1. 3R-MoS2 (R3m), sheet, 4 layers: rVV10 cleavage energy Ecl 0.51 J/m^2
2. Fe2BaOS2 (#59), (100) surface plane, film thickness 3.8 Å: PBEsol total magnetic moment per atom 0.99 μ_B/atom